a tunnelling model on HSE06 + SOC gives P for Si in plane 5 (site 1, with 4 Si as neighbours) at a contact of amorphous Ti0.50Si0.50 on Si, sample 17 a log₁₀[ρc/(Ω cm²)] of -9.52.
r²SCAN (VASP, relaxed) gives S substituting for Si in the amorphous Ti0.50(Si,Ge)0.50 contact film on Si0.5Ge0.5 (site 23 with 7 Ti, 1 Ge and 1 Si neighbors, wide sample 3) a ΔE_seg (bulk reference) of -2.80 eV, a ΦBn shift of 0.00273 eV and a volume change on adding the dopant of 0.425 Å^3.
HSE06 + SOC predicts that As substituting for Si in plane 4 (site 2, 4 Si neighbors) at the a-Co0.50Si0.50/Si interface, sample 2 has a ΔE_seg (bulk reference) of -0.761 eV and a ΦBn shift of -1.06 eV.
PET-MAD (a learned potential) predicts that oxygen on Li(110) at -4.9% strain has a ΔE_ads(O, θ = 1/4 ML) of -6.29 eV, a differential adsorption energy of oxygen on going from 1/4 to 1/2 monolayer of -5.77 eV, a ΔE_ads(O, 1/2 → 1 ML) of -5.90 eV and a perpendicular O vibrational frequency at 1/4 ML of 300 cm^-1.